First-principles data

Task: estimate the r²SCAN result for Dy3BeCrS7 (P63).
Answer: principal EFG component Vzz at the Be site 0.111 ×10²¹ V/m², Be quadrupolar asymmetry parameter ηQ 0.00, absolute value of eQV_zz/h at the beryllium nucleus 0.142 MHz, highest zero-field quadrupole resonance frequency of the Be nuclei 0.071 MHz, principal EFG component Vzz at the Cr site -1.07 ×10²¹ V/m² and Cr quadrupolar asymmetry parameter ηQ 0.00

Task: estimate the r2SCAN+rVV10 result for Rb3K3CdBr8 (R-3m).
Answer: principal EFG component Vzz at the Rb site -2.82 ×10²¹ V/m², Rb quadrupolar asymmetry parameter ηQ 0.94, absolute value of eQV_zz/h at the rubidium nucleus 9.12 MHz, highest zero-field quadrupole resonance frequency of the Rb nuclei 5.19 MHz, principal EFG component Vzz at the K site 1.09 ×10²¹ V/m² and K quadrupolar asymmetry parameter ηQ 0.55

Task: estimate the r²SCAN result for La5Ge3Se (P63/mcm).
Answer: principal EFG component Vzz at the Ge site 6.96 ×10²¹ V/m², Ge quadrupolar asymmetry parameter ηQ 0.19, absolute value of eQV_zz/h at the germanium nucleus 33.0 MHz, highest zero-field quadrupole resonance frequency of the Ge nuclei 5.48 MHz, principal EFG component Vzz at the Se site -1.82 ×10²¹ V/m² and Se quadrupolar asymmetry parameter ηQ 0.00

Q: What does r²SCAN give for YNi2Sb (P63/mmc)?
A: The principal EFG component Vzz at the Y site is -1.66 ×10²¹ V/m², the Y quadrupolar asymmetry parameter ηQ is 0.00, the principal EFG component Vzz at the Ni site is -2.36 ×10²¹ V/m², the Ni quadrupolar asymmetry parameter ηQ is 0.00, the absolute value of eQV_zz/h at the nickel nucleus is 9.26 MHz and the highest zero-field quadrupole resonance frequency of the Ni nuclei is 4.63 MHz.

Q: What does r2SCAN+U give for PbVF6 (P-1)?
A: The principal EFG component Vzz at the Pb site is 8.49 ×10²¹ V/m², the Pb quadrupolar asymmetry parameter ηQ is 0.98, the principal EFG component Vzz at the V site is 10.4 ×10²¹ V/m², the V quadrupolar asymmetry parameter ηQ is 0.29, the absolute value of eQV_zz/h at the vanadium nucleus is 13.0 MHz and the highest zero-field quadrupole resonance frequency of the V nuclei is 2.77 MHz.

Task: estimate the r²SCAN result for Ni2RhPt3 (P4/mmm).
Answer: principal EFG component Vzz at the Ni site 3.52 ×10²¹ V/m², Ni quadrupolar asymmetry parameter ηQ 0.00, absolute value of eQV_zz/h at the nickel nucleus 13.8 MHz, highest zero-field quadrupole resonance frequency of the Ni nuclei 6.88 MHz, principal EFG component Vzz at the Rh site -2.10 ×10²¹ V/m² and Rh quadrupolar asymmetry parameter ηQ 0.00

Task: estimate the r2SCAN+rVV10 result for Pa2N3Cl (C2/m).
Answer: principal EFG component Vzz at the Cl site 2.01 ×10²¹ V/m², Cl quadrupolar asymmetry parameter ηQ 0.59, absolute value of eQV_zz/h at the chlorine nucleus 3.97 MHz and highest zero-field quadrupole resonance frequency of the Cl nuclei 2.10 MHz

Task: estimate the r²SCAN result for LaCo2Al9 (I41/amd).
Answer: principal EFG component Vzz at the La site -4.01 ×10²¹ V/m², La quadrupolar asymmetry parameter ηQ 0.00, absolute value of eQV_zz/h at the lanthanum nucleus 20.0 MHz, highest zero-field quadrupole resonance frequency of the La nuclei 4.28 MHz, principal EFG component Vzz at the Co site 1.94 ×10²¹ V/m² and Co quadrupolar asymmetry parameter ηQ 0.10

Task: estimate the r²SCAN result for Ti3Mn4Al (P4/mmm).
Answer: principal EFG component Vzz at the Al site -1.41 ×10²¹ V/m², Al quadrupolar asymmetry parameter ηQ 0.00, absolute value of eQV_zz/h at the aluminum nucleus 5.00 MHz and highest zero-field quadrupole resonance frequency of the Al nuclei 1.50 MHz

Q: What does r²SCAN give for LaZn2Ga2 (I4/mmm)?
A: The principal EFG component Vzz at the La site is 5.49 ×10²¹ V/m², the La quadrupolar asymmetry parameter ηQ is 0.00, the absolute value of eQV_zz/h at the lanthanum nucleus is 27.3 MHz, the highest zero-field quadrupole resonance frequency of the La nuclei is 5.86 MHz, the principal EFG component Vzz at the Zn site is -0.63 ×10²¹ V/m² and the Zn quadrupolar asymmetry parameter ηQ is 0.00.

Q: What does r²SCAN give for MnRh3Ga4 (P4/mmm)?
A: The principal EFG component Vzz at the Mn site is 3.08 ×10²¹ V/m², the Mn quadrupolar asymmetry parameter ηQ is 0.00, the absolute value of eQV_zz/h at the manganese nucleus is 24.6 MHz and the highest zero-field quadrupole resonance frequency of the Mn nuclei is 7.38 MHz.

Task: estimate the r²SCAN result for V6MnIn (Pm-3).
Answer: principal EFG component Vzz at the V site -3.02 ×10²¹ V/m², V quadrupolar asymmetry parameter ηQ 0.92, absolute value of eQV_zz/h at the vanadium nucleus 3.79 MHz, highest zero-field quadrupole resonance frequency of the V nuclei 0.739 MHz, principal EFG component Vzz at the Mn site 0.00 ×10²¹ V/m² and principal EFG component Vzz at the In site 0.00 ×10²¹ V/m²

Task: estimate the r²SCAN result for Zr2TiAgC (P4/mmm).
Answer: principal EFG component Vzz at the Zr site -20.8 ×10²¹ V/m², Zr quadrupolar asymmetry parameter ηQ 0.09, absolute value of eQV_zz/h at the zirconium nucleus 88.6 MHz, highest zero-field quadrupole resonance frequency of the Zr nuclei 26.5 MHz, principal EFG component Vzz at the Ti site -14.0 ×10²¹ V/m² and Ti quadrupolar asymmetry parameter ηQ 0.00

Q: What does r2SCAN+U give for usovite-type Ba2CaCuFe2F14?
A: The principal EFG component Vzz at the Fe site is -3.02 ×10²¹ V/m² and the Fe quadrupolar asymmetry parameter ηQ is 0.84.

Task: estimate the r²SCAN result for Sc5Ru4Cu (P4/mmm).
Answer: principal EFG component Vzz at the Cu site -3.08 ×10²¹ V/m², Cu quadrupolar asymmetry parameter ηQ 0.00, absolute value of eQV_zz/h at the copper nucleus 16.4 MHz and highest zero-field quadrupole resonance frequency of the Cu nuclei 8.19 MHz

Task: estimate the r2SCAN+U result for MgTi2O4 (Imma).
Answer: principal EFG component Vzz at the Mg site -0.31 ×10²¹ V/m², Mg quadrupolar asymmetry parameter ηQ 0.85, absolute value of eQV_zz/h at the magnesium nucleus 1.47 MHz and highest zero-field quadrupole resonance frequency of the Mg nuclei 0.400 MHz

Task: estimate the r²SCAN result for TlLaCr2O8 (P4/nnc).
Answer: principal EFG component Vzz at the Cr site -1.42 ×10²¹ V/m², Cr quadrupolar asymmetry parameter ηQ 0.00, absolute value of eQV_zz/h at the chromium nucleus 5.17 MHz, highest zero-field quadrupole resonance frequency of the Cr nuclei 2.58 MHz, principal EFG component Vzz at the O site 3.53 ×10²¹ V/m² and O quadrupolar asymmetry parameter ηQ 0.43

Q: What does r²SCAN give for Cr2Co3Ir3 (P-6m2)?
A: The principal EFG component Vzz at the Co site is -1.91 ×10²¹ V/m², the Co quadrupolar asymmetry parameter ηQ is 0.51, the absolute value of eQV_zz/h at the cobalt nucleus is 19.4 MHz and the highest zero-field quadrupole resonance frequency of the Co nuclei is 4.05 MHz.

Task: estimate the r2SCAN+rVV10 result for C11H17NO2 (P21).
Answer: principal EFG component Vzz at the N site -7.91 ×10²¹ V/m², N quadrupolar asymmetry parameter ηQ 0.25, absolute value of eQV_zz/h at the nitrogen nucleus 3.91 MHz and highest zero-field quadrupole resonance frequency of the N nuclei 3.18 MHz

Q: What does r2SCAN+U give for FeP2O7 (P21/m)?
A: The principal EFG component Vzz at the Fe site is 1.27 ×10²¹ V/m² and the Fe quadrupolar asymmetry parameter ηQ is 0.23.

Task: estimate the r2SCAN+rVV10 result for Ga4Bi3As (P-43m).
Answer: principal EFG component Vzz at the Ga site -0.28 ×10²¹ V/m², Ga quadrupolar asymmetry parameter ηQ 0.00, absolute value of eQV_zz/h at the gallium nucleus 1.17 MHz, highest zero-field quadrupole resonance frequency of the Ga nuclei 0.587 MHz, principal EFG component Vzz at the Bi site -5.45 ×10²¹ V/m² and Bi quadrupolar asymmetry parameter ηQ 0.00

Task: estimate the r²SCAN result for Co2FeGe (P4/mmm).
Answer: principal EFG component Vzz at the Co site 2.99 ×10²¹ V/m², Co quadrupolar asymmetry parameter ηQ 0.55, absolute value of eQV_zz/h at the cobalt nucleus 30.3 MHz, highest zero-field quadrupole resonance frequency of the Co nuclei 6.29 MHz, principal EFG component Vzz at the Fe site -3.59 ×10²¹ V/m² and Fe quadrupolar asymmetry parameter ηQ 0.00

Q: What does r2SCAN+rVV10 give for Ba8RhCu2 (C2/m)?
A: The principal EFG component Vzz at the Cu site is 3.71 ×10²¹ V/m², the Cu quadrupolar asymmetry parameter ηQ is 0.37, the absolute value of eQV_zz/h at the copper nucleus is 19.7 MHz and the highest zero-field quadrupole resonance frequency of the Cu nuclei is 10.1 MHz.

Task: estimate the r²SCAN result for CaMg6Zn2 (P4/mmm).
Answer: principal EFG component Vzz at the Ca site 0.65 ×10²¹ V/m², Ca quadrupolar asymmetry parameter ηQ 0.00, absolute value of eQV_zz/h at the calcium nucleus 0.643 MHz, highest zero-field quadrupole resonance frequency of the Ca nuclei 0.138 MHz, principal EFG component Vzz at the Zn site -2.01 ×10²¹ V/m² and Zn quadrupolar asymmetry parameter ηQ 0.00

Q: What does r2SCAN+rVV10 give for IOCl (P21/c)?
A: The principal EFG component Vzz at the I site is -175 ×10²¹ V/m², the I quadrupolar asymmetry parameter ηQ is 0.17, the absolute value of eQV_zz/h at the iodine nucleus is 2913 MHz, the highest zero-field quadrupole resonance frequency of the I nuclei is 869 MHz, the principal EFG component Vzz at the Cl site is 20.2 ×10²¹ V/m² and the Cl quadrupolar asymmetry parameter ηQ is 0.35.

Q: What does r²SCAN give for NaPdPu2S4 (Cmcm)?
A: The principal EFG component Vzz at the Na site is 0.32 ×10²¹ V/m², the Na quadrupolar asymmetry parameter ηQ is 0.37, the absolute value of eQV_zz/h at the sodium nucleus is 0.798 MHz and the highest zero-field quadrupole resonance frequency of the Na nuclei is 0.408 MHz.

Q: What does r2SCAN+U+rVV10 give for CsMgMnCl6 (C2)?
A: The principal EFG component Vzz at the Cs site is -8.03 ×10²¹ V/m², the Cs quadrupolar asymmetry parameter ηQ is 0.17, the absolute value of eQV_zz/h at the cesium nucleus is 0.666 MHz, the highest zero-field quadrupole resonance frequency of the Cs nuclei is 0.142 MHz, the principal EFG component Vzz at the Mg site is -0.68 ×10²¹ V/m² and the Mg quadrupolar asymmetry parameter ηQ is 0.95.

Q: What does r2SCAN+rVV10 give for FrKI2 (R-3m)?
A: The principal EFG component Vzz at the Fr site is -9.82 ×10²¹ V/m², the Fr quadrupolar asymmetry parameter ηQ is 0.00, the principal EFG component Vzz at the K site is 0.44 ×10²¹ V/m², the K quadrupolar asymmetry parameter ηQ is 0.00, the absolute value of eQV_zz/h at the potassium nucleus is 0.635 MHz and the highest zero-field quadrupole resonance frequency of the K nuclei is 0.318 MHz.

Q: What does r²SCAN give for KCuCrSe2S (P21/m)?
A: The principal EFG component Vzz at the K site is -1.47 ×10²¹ V/m², the K quadrupolar asymmetry parameter ηQ is 0.35, the absolute value of eQV_zz/h at the potassium nucleus is 2.14 MHz, the highest zero-field quadrupole resonance frequency of the K nuclei is 1.09 MHz, the principal EFG component Vzz at the Cu site is 3.58 ×10²¹ V/m² and the Cu quadrupolar asymmetry parameter ηQ is 0.85.

Task: estimate the r²SCAN result for Sc4AsSe4 (I4/m).
Answer: principal EFG component Vzz at the Sc site 1.61 ×10²¹ V/m², Sc quadrupolar asymmetry parameter ηQ 0.49, absolute value of eQV_zz/h at the scandium nucleus 8.56 MHz, highest zero-field quadrupole resonance frequency of the Sc nuclei 1.79 MHz, principal EFG component Vzz at the As site 8.07 ×10²¹ V/m² and As quadrupolar asymmetry parameter ηQ 0.00

Task: estimate the r2SCAN+rVV10 result for BaAuSnTe3 (P21/m).
Answer: principal EFG component Vzz at the Ba site -4.01 ×10²¹ V/m², Ba quadrupolar asymmetry parameter ηQ 0.09, absolute value of eQV_zz/h at the barium nucleus 22.9 MHz, highest zero-field quadrupole resonance frequency of the Ba nuclei 11.5 MHz, principal EFG component Vzz at the Sn site -3.60 ×10²¹ V/m² and Sn quadrupolar asymmetry parameter ηQ 0.54

Q: What does r²SCAN give for LaNi (Pnma)?
A: The principal EFG component Vzz at the La site is 8.68 ×10²¹ V/m², the La quadrupolar asymmetry parameter ηQ is 0.69, the absolute value of eQV_zz/h at the lanthanum nucleus is 43.2 MHz, the highest zero-field quadrupole resonance frequency of the La nuclei is 8.79 MHz, the principal EFG component Vzz at the Ni site is -5.03 ×10²¹ V/m² and the Ni quadrupolar asymmetry parameter ηQ is 0.22.